DFT results

- Ca₃AuIn₃Si₂ (P-62m): r²SCAN average QTAIM charge of Ca 1.37 e, average QTAIM charge of Au -1.44 e, average QTAIM charge of In 0.05 e, average QTAIM charge of Si -1.41 e
- CrTa₂O₅N (Cmmm): r2SCAN+U 3d orbital population per Cr atom (occupied states) 4.1, Cr 3d-band center vs. VBM (occupied states) -2.46 eV, 5d orbital population per Ta atom (occupied states) 2.3, Ta 5d-band center vs. VBM (occupied states) -4.56 eV, 2p orbital population per O atom (occupied states) 4.9, O 2p-band center vs. VBM (occupied states) -3.82 eV
- HfCuAu₂ (Pmmn): r²SCAN Bader volume averaged over Hf sites 12.7 Å3, Bader volume averaged over Cu sites 13.0 Å3, Bader volume averaged over Au sites 20.7 Å3
- FeV₂S₄ (C2/m): HSE06 calculated E_g^dir 1.19 eV
- TiIBr (Pmn2₁): r2SCAN+U+rVV10 average QTAIM charge of Ti 1.41 e, average QTAIM charge of I -0.67 e, average QTAIM charge of Br -0.74 e
- LaPd2GeP (I4mm): r²SCAN bulk modulus B 122 GPa
- YMg4Zn2 (P42/mnm): r²SCAN EFG tensor eigenvalue V_zz for Y -1.01 ×10²¹ V/m², EFG asymmetry (Y) 0.17, EFG tensor eigenvalue V_zz for Mg 0.65 ×10²¹ V/m², EFG asymmetry (Mg) 0.07, magnitude of the Mg quadrupole coupling constant 3.14 MHz, highest ν_NQR(Mg) 0.941 MHz
- Li₄Ra₃As₄ (Immm): r2SCAN+rVV10 4s orbital population per As atom (occupied states) 1.8, As 4s-band center vs. VBM (occupied states) -9.49 eV, 4p orbital population per As atom (occupied states) 4.7, As 4p-band center vs. VBM (occupied states) -1.54 eV
- Sc3RhAl3Sn2 (P-62m): r²SCAN Bader volume averaged over Sc sites 12.2 Å3, Bader volume averaged over Rh sites 33.9 Å3, Bader volume averaged over Al sites 11.2 Å3, Bader volume averaged over Sn sites 35.4 Å3
- MnInBr₂Cl (P2₁/m): r2SCAN+U+rVV10 magnitude of the In quadrupole coupling constant 59.8 MHz, highest ν_NQR(In) 9.90 MHz, EFG tensor eigenvalue V_zz for Cl 6.25 ×10²¹ V/m², EFG asymmetry (Cl) 0.24, magnitude of the Cl quadrupole coupling constant 12.4 MHz, highest ν_NQR(Cl) 6.24 MHz
- YTaAl (P4/nmm): r²SCAN Bader volume averaged over Y sites 18.1 Å3, Bader volume averaged over Ta sites 22.4 Å3, Bader volume averaged over Al sites 27.4 Å3
- Hg (Cmmm): r²SCAN interband ε_2 at 0.5 eV 0.00, interband ε_2 at 0.75 eV 0.00, interband ε_2 at 1 eV 0.00, interband ε_2 at 1.25 eV 0.00, interband ε_2 at 1.5 eV 0.11, interband ε_2 at 2 eV 15
- Mg₂AlSi₂ (P-1): r²SCAN absorptive part ε_2 of the interband dielectric function averaged from 800 to 2500 nm 31
- Sc₄HfPt₅ (P4/mmm): r²SCAN plasma frequency 6.27 eV, square root of the mean-square Fermi velocity 6.43 ×10⁵ m/s, ρ·λ 8.63 ×10⁻¹⁶ Ω m², lowest Drude plasma frequency 5.47 eV, ω_p,max 6.63 eV, ρλ along the most favorable axis 7.78 ×10⁻¹⁶ Ω m²
- Na₂CeTiCl₈ (P2/m): r2SCAN+U+rVV10 energy above hull (E_hull) 47 meV per atom, crystallographic density D_x 2.77 g/cm^3
- RhPtIn₄ (P4/mmm): r²SCAN Fermi-level DOS including spin-orbit effects 0.41 per eV per atom